First-principles data

* CaInF5 [C2/c], Ca-site Sm (SmCa): r2SCAN with HSE06 band edges unpaired electron count excluding 4f shells at charge +1 0.00, unpaired electron count excluding 4f shells at charge 0 1, unpaired electron count excluding 4f shells at charge -1 0.00
* MgZnTe2 [P-4m2], Zn-site Tb (TbZn): r2SCAN+rVV10 with HSE06 band edges (remark: further charges may be stable) unpaired electron count excluding 4f shells at charge +1 0.00, unpaired electron count excluding 4f shells at charge 0 1
* NdEr3S6 [P21/m], Nd-site Zr (ZrNd): r2SCAN with HSE06 band edges (remark: further charges may be stable) unpaired electron count excluding 4f shells at charge +1 0.00, unpaired electron count excluding 4f shells at charge 0 1
* Pr2O2Te [I4/mmm], Pr-site Mg (MgPr): r2SCAN with HSE06 band edges (remark: further charges may be stable) unpaired electron count excluding 4f shells at charge 0 1, unpaired electron count excluding 4f shells at charge -1 0.00
* Al2GeSe [I-42d], Al-site Ho (HoAl): r2SCAN with HSE06 band edges unpaired electron count excluding 4f shells at charge +2 0.00, unpaired electron count excluding 4f shells at charge +1 1, unpaired electron count excluding 4f shells at charge 0 0.00
* Ruddlesden–Popper NaNdTiO4 [P4/nmm], Na-on-Nd antisite defect (NaNd): r2SCAN with HSE06 band edges (remark: The perfect crystal gains by a distortion that a defect or a carrier set off in another calculation, so it is probably unstable at 0 K, and these numbers are for the undistorted form) unpaired electron count excluding 4f shells at charge 0 0.00, unpaired electron count excluding 4f shells at charge -1 1, unpaired electron count excluding 4f shells at charge -2 0.00
* NaPr(SeO4)2 [P-1], Pr vacancy: r2SCAN with HSE06 band edges unpaired electron count excluding 4f shells at charge +3 0.00, unpaired electron count excluding 4f shells at charge +1 0.00, unpaired electron count excluding 4f shells at charge 0 1, unpaired electron count excluding 4f shells at charge -2 1, unpaired electron count excluding 4f shells at charge -3 0.00
* Dy2O3 [Ia-3], Dy-site Na (NaDy), site 8a at 0 0 0: r2SCAN with HSE06 band edges (remark: further charges may be stable) unpaired electron count excluding 4f shells at charge 0 0.00, unpaired electron count excluding 4f shells at charge -1 1, unpaired electron count excluding 4f shells at charge -2 0.00